AM05 gives SrCaTi$_2$O$_6$ (space group Fm$\bar{3}$m) (remark: doubtful) a hole mass (harmonic mean over directions) of 1.097 m_e.
DFT-PBEsol gives HfZrS$_4$ (space group P2/m) (+1% biaxial strain in the (100) plane) a hole mass (harmonic mean over directions) of 0.627 m_e.
r2SCAN+rVV10 predicts that Zr3Ti2O10 (space group I4/mmm) has a hole mass (harmonic mean over directions) of 0.649 m_e.
DFT-PBEsol gives calcium cyanamide (CaCN$_2$) (space group R$\bar{3}$m) (-1% biaxial strain in the (0001) plane) a hole mass (harmonic mean over directions) of 0.810 m_e, an energy relative to the unstrained cell of 1.149 meV/atom and a mean in-plane stress, positive in tension of -1.127 GPa.
DFT-PBE gives GaAl3O6 (space group Cm) a hole mass (harmonic mean over directions) of 3.572 m_e.
GLLB-SC gives PbZnSSe (space group R3m) (on the lattice of CdZnSSe) a hole mass (harmonic mean over directions) of 0.478 m_e.
mBJ predicts that β-K2CO3 (space group C2/c) (remark: doubtful) has a hole mass (harmonic mean over directions) of 7.468 m_e.
mBJ gives Tl$_2$SnSe$_3$ (space group P$\bar{1}$) a hole mass (harmonic mean over directions) of 0.396 m_e.
DFT-PBEsol gives hafnia (HfO$_2$) (space group P2$_1$/c) (on the lattice of TiO2) (remark: doubtful) a hole mass (harmonic mean over directions) of 0.869 m_e.
DFT-PBEsol gives hexagonal lithium peroxide (space group P6$_3$/mmc) a hole mass (harmonic mean over directions) of 2.781 m_e.
TASK gives InAlS3 (space group Cm) a hole mass (harmonic mean over directions) of 0.828 m_e.
DFT (r2SCAN) gives Cs$_4$CdAsP (space group R3m) a hole mass (harmonic mean over directions) of 1.354 m_e.
DFT-PBEsol gives In$_2$AlP$_2$As (space group Imm2) (-1% uniaxial strain along [010]) a hole mass (harmonic mean over directions) of 0.176 m_e, an energy relative to the unstrained cell of 0.736 meV/atom and a uniaxial stress, positive in tension of -0.952 GPa.
DFT (r2SCAN) predicts that TiSi2GeO8 (space group P-1) (on the lattice of SnSi2GeO8) has a hole mass (harmonic mean over directions) of 1.510 m_e.
DFT (r2SCAN) gives CaCdF$_4$ (space group Cmmm) (remark: doubtful) a hole mass (harmonic mean over directions) of 2.442 m_e.
DFT (r2SCAN) gives Ga$_8$SnGeO$_{16}$ (space group P$\bar{1}$) (-2% biaxial strain in the (010) plane) (remark: doubtful) a hole mass (harmonic mean over directions) of 3.182 m_e.
DFT (LDA) gives BeCd$_2$HgSe$_4$ (space group Pmm2) a hole mass (harmonic mean over directions) of 0.159 m_e.
DFT-PBE gives K$_4$BePAs (space group R3m) (+2.25% shear strain between [1-100] and [0001]) (remark: doubtful) a hole mass (harmonic mean over directions) of 2.653 m_e.
DFT-PBE gives Ge$_3$Si$_3$N$_8$ (space group C2) (+2.4% uniaxial strain along [001]) (remark: doubtful) a hole mass (harmonic mean over directions) of 1.411 m_e.
DFT (r2SCAN) predicts that β-tridymite silica (space group P6$_3$/mmc) (-0.8% biaxial strain in the (10-10) plane) (remark: doubtful) has a hole mass (harmonic mean over directions) of 1.783 m_e and an energy relative to the unstrained cell of 1.820 meV/atom.
DFT-PBEsol predicts that Sr3Ti2SnO9 (space group P4/mmm) (-2.4% uniaxial strain along [100]) (remark: doubtful) has a hole mass (harmonic mean over directions) of 1.155 m_e.
revPBE predicts that In2Ga4P5As (space group Cm) (-1.2% uniaxial strain along [100]) has a hole mass (harmonic mean over directions) of 0.224 m_e.
DFT-PBE gives rubidium hexafluorostannate (Rb$_2$SnF$_6$) (space group P$\bar{3}$) (+5.4% shear strain between [0001] and [1-100]) (remark: doubtful) a hole mass (harmonic mean over directions) of 6.957 m_e.
PBE+D3 gives Mg3Cd2Zn3O8 (space group P3m1) (-1.5% uniaxial strain along [1-100]) a hole mass (harmonic mean over directions) of 0.792 m_e.